{"compound": "Sc3IrIn2Al3", "space_group": "#189", "method": "r²SCAN", "number of electrons in occupied 3d states per Sc atom": 1.8, "EF-referenced center of mass of the occupied Sc 3d partial DOS [eV]": -1.67, "number of electrons in occupied 5d states per Ir atom": 8.1, "EF-referenced center of mass of the occupied Ir 5d partial DOS [eV]": -2.91, "number of electrons in occupied 5s states per In atom": 1.1, "EF-referenced center of mass of the occupied In 5s partial DOS [eV]": -6.07}
{"compound": "Ba3Zn", "space_group": "#63", "method": "r2SCAN+rVV10", "number of electrons in occupied 5p states per Ba atom": 6.0, "EF-referenced center of mass of the occupied Ba 5p partial DOS [eV]": -14.51, "number of electrons in occupied 3d states per Zn atom": 10, "EF-referenced center of mass of the occupied Zn 3d partial DOS [eV]": -7.20}
{"compound": "ScCuBeP2", "space_group": "#156", "method": "r²SCAN", "number of electrons in occupied 3d states per Sc atom": 1.8, "EF-referenced center of mass of the occupied Sc 3d partial DOS [eV]": -3.46, "number of electrons in occupied 3d states per Cu atom": 9.7, "EF-referenced center of mass of the occupied Cu 3d partial DOS [eV]": -3.99, "number of electrons in occupied 3p states per P atom": 4.0, "EF-referenced center of mass of the occupied P 3p partial DOS [eV]": -4.23}
{"compound": "C3H9ClN4O7", "space_group": "#2", "method": "r2SCAN+rVV10", "number of electrons in occupied 2p states per N atom": 2.3, "N 2p-band center vs. VBM (occupied states) [eV]": -7.36, "number of electrons in occupied 3p states per Cl atom": 5.7, "Cl 3p-band center vs. VBM (occupied states) [eV]": -0.15}